First-principles data

| Compound | Space group | Case | Theory | Remark | Result |
|---|---|---|---|---|---|
| aluminum nitride | - | Sc_Al–V_N pair, charge 0, spin 1/2, about Cs symmetry, nucleus: Al with 4 N at 1.86 to 1.90 Å, 3.26 Å from the atom with the most spin, mean of 2 alike | DD-PBE0 on HSE06 geometries | - | local spin population from Voronoi analysis 0.003 electrons |
| gas-phase dissociative electron attachment e⁻ + YCl2(NMe2) → YCl2⁻ + NMe2 | - | - | ωB97M-V//ωB97X-D3(BJ) | not checked against measurements | thermochemical threshold at 0 K 2.22 eV |
| HfI4* → HfI3* + I* on Hf/N-terminated HfN(100) | - | - | harmonic transition-state theory on r²SCAN+rVV10//rev-vdW-DF2 | the same calculation in rev-vdW-DF2 missed its lab check on barriers | log10(k1/s⁻¹), forward step, T = 200 °C 6.5; log10(k1/s⁻¹), forward step, T = 300 °C 7.6; log10(k1/s⁻¹), forward step, T = 400 °C 8.4; log10 of the reverse rate constant in s⁻¹ at 300 °C, per site at unit coverages 9.6; log10 of the reactive sticking coefficient at 300 °C 0.0 |
| amorphous In-Ga-Zn oxide (In:Ga:Zn = 1:3:6) | - | O atom (of a hydroxyl; neighbours Zn at 2.02 Å (which has 4 O), Zn at 2.08 Å (4 O), In at 2.46 Å (5 O); H at 0.989 Å; 0.99 Å from the defect) at interstitial H (charge +1; as a hydroxyl; nearest metals Zn at 2.2 Å, Zn at 2.4 Å, Ga at 2.4 Å, In at 2.7 Å and Zn at 2.8 Å) | r²SCAN with a full core hole | such values missed their lab check; a learned potential made the glass | O K-edge XANES onset shift (same atom, with defect minus without) 1.43 eV; shift of the intensity-weighted mean energy of the O K-edge absorption vs. the same atom with the defect absent 0.83 eV |
| amorphous In-Zn mixed oxide with a molar In-to-Zn ratio of 1:1 | - | In atom (bonded to 5 O; to 6 O without the defect; 2.68 Å from the defect) at an O vacancy (charge +2; the missing O was bonded to 4 In; nearest metals In at 1.7 Å, In at 2.5 Å, In at 2.7 Å, In at 2.7 Å and Zn at 3.5 Å) | HSE06 on r²SCAN geometries | such values missed their lab check, which had only other elements; a learned potential made the glass; the structure isn't a minimum in HSE06 | QCC C_Q for In-115 106 MHz |
| silica | P42/mnm | cleavage along the (100) plane, rutile prototype, Strukturbericht C4 | r2SCAN | this method missed its lab check; leaves out plastic flow and lattice trapping | Griffith fracture toughness K_Ic (min. over crack front orientations) 1.13 MPa m^0.5; maximum Griffith mode-I fracture toughness over crack-front directions 1.15 MPa m^0.5 |
| Mg/Ta-codoped HfO2 in the antipolar Pbca phase, 3.12 cation% Mg and 6.25 cation% Ta | - | stress-free, Hf29Ta2MgO64 SQS supercell, one configuration | r²SCAN+rVV10 | - | average QTAIM atomic charge of Ta 3.04 e; average QTAIM atomic charge of Hf 2.73 e; average QTAIM atomic charge of Mg 1.78 e; average QTAIM atomic charge of O -1.36 e |
| amorphous In-Ga mixed oxide with a molar In-to-Ga ratio of 3:1 | - | In atom (bonded to 6 O; 2.94 Å from the defect) at an O vacancy (charge +2; the missing O was bonded to 2 In and 1 Ga; nearest metals Ga at 2.3 Å, In at 2.5 Å, In at 2.5 Å, Ga at 2.6 Å and In at 2.9 Å) | r2SCAN | such values missed their lab check, which had only other elements; a learned potential made the glass | QCC C_Q for In-115 234 MHz; EFG asymmetry parameter η 0.60 |